DFT results

Calculations on H adatom on a bare RuO2(110) slab (surface concentration 0.85E14 cm-2) with vdW-DF2 (remark: the same calculation in r2SCAN+rVV10 missed its lab check) yield an E_slab+ads − E_slab − E_ads,free of -3.43 eV and an energy of adsorption from half an isolated H2 molecule of -0.98 eV.

With r²SCAN+rVV10, we obtain for atomic H adsorbed on α-quartz SiO2(0001) with 9.7 F per nm² (surface concentration 0.70E14 cm-2) (remark: not checked against measurements) an E_slab+ads − E_slab − E_ads,free of -0.07 eV and an energy of adsorption from half an isolated H2 molecule of 2.27 eV.

Calculations on SiBr4 adsorbed on hydroxylated monoclinic HfO2(-111), with 2.3 terminal OH and 2.3 bridging OH per nm² (coverage 0.76 per nm², intact) with rev-vdW-DF2//r²SCAN+rVV10 (remark: not checked against measurements; partly dissociated, with a bond stretched by over 18%; distant slab atoms move, so it may depend on the cell's size; at best metastable, as a reacted form is lower in r2SCAN+rVV10) yield an E_slab+ads − E_slab − E_ads,free of -1.25 eV.

With HSE06-D3//r²SCAN+rVV10, we obtain for BuSH adsorbed on Si(100)-(2×1), with one OH and one H on each dimer, and every OH on the same side of the row (0.85 intact molecules per nm²) (remark: not checked against measurements) an E_slab+ads − E_slab − E_ads,free of -0.71 eV.

Calculations on pyridine adsorbed on fluorinated β-Ga2O3(010), with 2.9 terminal F and 8.7 bridging F per nm² (0.73 intact molecules per nm²) with r²SCAN+rVV10 (remark: not checked against measurements; the surface is metastable, as it has a lower form) yield an E_slab+ads − E_slab − E_ads,free of -2.16 eV.

With r²SCAN+rVV10, we obtain for CH2F2 adsorbed on TiN(111), with a full layer of NH in the places of the next N (coverage 1.08 per nm², intact) (remark: not checked against measurements; an idealized termination) an E_slab+ads − E_slab − E_ads,free of -0.26 eV.

Calculations on the silylating agent trimethylchlorosilane adsorbed on unpassivated molybdenum (110) (0.89 intact molecules per nm²) with rev-vdW-DF2 (remark: the same calculation in r2SCAN+rVV10 missed its lab check; at best metastable, as a reacted form is lower in r2SCAN+rVV10) yield an E_slab+ads − E_slab − E_ads,free of -0.69 eV.

With rev-vdW-DF2, we obtain for SiH3OC(CH3)(CHC(CH3)(O)) on the Si-terminated NiSi2(111) surface (remark: this method missed its lab check; a lower, chelated state may have been missed) a chemisorption or physisorption energy (negative if bound) of -1.76 eV and a formation energy ΔEf with respect to gaseous CH4, H2O, SiH4 and H2 of 3.39 eV.

Calculations on Pt(MeCp)Me3 adsorbed on bare monoclinic ZrO2(-111) (coverage 0.75 per nm², intact) with ωB97M-V//r²SCAN+rVV10 (remark: not checked against measurements) yield an E_slab+ads − E_slab − E_ads,free of -1.18 eV.

With HSE06-D3//r²SCAN+rVV10, we obtain for atomic Cl adsorbed on bare α-Al2O3(0001) (surface concentration 0.73E14 cm-2) (remark: not checked against measurements; the gap nearly closes, so it's sensitive to the cell and method) an E_slab+ads − E_slab − E_ads,free of -1.50 eV and an energy of adsorption from half an isolated Cl2 molecule of -0.19 eV.

With RPBE//rev-vdW-DF2, we obtain for cyclo[C(CH(CH3)2)CH2CH2C(CH3)CHCH] adsorbed on Ru(10-15) (remark: the same calculation in rev-vdW-DF2 missed its lab check) a chemisorption or physisorption energy (negative if bound) of -1.09 eV and a reaction energy of formation from gaseous CH4 and gaseous H2 of 9.07 eV.

Calculations on H2O on β-Si3N4(0001) with 6.0 H atoms bonded to surface Si and 6.0 NH groups per nm² (0.67 intact molecules per nm²) with RPA+rSE@PBEsol//r²SCAN+rVV10 (remark: not checked against measurements) yield an E_slab+ads − E_slab − E_ads,free of -0.39 eV.

Calculations on HF adsorbed on chlorinated rutile TiO2(110), with 2.6 terminal Cl and 2.6 bridging Cl per nm² (coverage 0.87 per nm², intact) with RPA+rSE@PBEsol//r²SCAN+rVV10 (remark: not checked against measurements; depends on the slab's thickness) yield an E_slab+ads − E_slab − E_ads,free of -0.99 eV.

Calculations on aniline adsorbed on a free monolayer of MoS2 (0.72 intact molecules per nm²) with HSE06-D3//r²SCAN+rVV10 (remark: not checked against measurements) yield an E_slab+ads − E_slab − E_ads,free of -0.85 eV.

Calculations on SbH3/Cu(111), clean surface (1.14 intact molecules per nm²) with vdW-DF2 (remark: the same calculation in r2SCAN+rVV10 missed its lab check; at best metastable, as a reacted form is lower in r2SCAN+rVV10) yield an E_slab+ads − E_slab − E_ads,free of -0.30 eV.

Calculations on atomic N adsorbed on Ir(111), with a quarter layer of O in fcc hollows (2×2) (surface concentration 0.98E14 cm-2) with vdW-DF2 (remark: not checked against measurements) yield an E_slab+ads − E_slab − E_ads,free of -4.42 eV and an energy of adsorption from half an isolated N2 molecule of 0.70 eV.